First-principles data

| Formula | Case | Functional | Result |
|---|---|---|---|
| gaseous SnMe(NMe2)⁺ | doublet, cation of: (dimethylamido)(methyl)tin | ωB97X-D3(BJ) | ZPVE 3.140 eV |
| gaseous PtF5⁺ | triplet, cation of: platinum pentafluoride | ωB97X-D3(BJ) | ZPVE 0.320 eV; lowest harmonic frequency 156 cm^-1; maximum harmonic vibrational wavenumber 750 cm^-1 |
| gaseous NbMe4⁻ | triplet, anion of: tetramethylniobium | ωB97X-D3(BJ) | ZPVE 3.664 eV |
| gaseous AlMe(NCO)⁺ | singlet, cation of: (isocyanato)(methyl)aluminium | ωB97X-D3(BJ) | ZPVE 1.366 eV; lowest harmonic frequency 64 cm^-1; maximum harmonic vibrational wavenumber 3162 cm^-1 |
| gaseous TeI | name: tellurium monoiodide | ωB97X-D3(BJ) | ZPVE 0.015 eV; harmonic frequency ωe 243 cm^-1 |
| gaseous SnMe3(CH2Ph)⁺ | doublet, cation of: (benzyl)trimethyltin | ωB97X-D3(BJ) | ZPVE 6.199 eV |
| gaseous Rh(OMe)2⁺ | singlet, rearranged, cation of: dimethoxorhodium | ωB97X-D3(BJ) | ZPVE 2.091 eV |
| gaseous GeMeF3 | name: trifluoro(methyl)germane | ωB97X-D3(BJ) | ZPVE 1.205 eV; lowest harmonic frequency 87 cm^-1; maximum harmonic vibrational wavenumber 3190 cm^-1 |
| gaseous GeBr4 | name: germanium tetrabromide | ωB97X-D3(BJ) | ZPVE 0.112 eV; lowest harmonic frequency 76 cm^-1; maximum harmonic vibrational wavenumber 357 cm^-1 |
| gaseous SnCl(NH2)2⁺ | singlet, cation of: diamidochlorotin | ωB97X-D3(BJ) | ZPVE 1.407 eV; maximum harmonic vibrational wavenumber 3713 cm^-1 |
| gaseous PEt3 | name: triethylphosphine | ωB97X-D3(BJ) | ZPVE 5.457 eV |
| gaseous HfH2F⁺ | singlet, cation of: fluorodihydridohafnium | ωB97X-D3(BJ) | ZPVE 0.378 eV |
| gaseous SbCl2 | name: antimony dichloride | ωB97X-D3(BJ) | ZPVE 0.056 eV |
| gaseous Ni(C2Me2)(CO)3⁺ | doublet, cation of: (2-butyne)tricarbonylnickel | ωB97X-D3(BJ) | ZPVE 2.972 eV |
| gaseous cyclohexene | - | ωB97X-D3(BJ) | ZPVE 4.019 eV |
| gaseous GaMe(PH3) | name: methyl(phosphine)gallium | ωB97X-D3(BJ) | ZPVE 1.635 eV |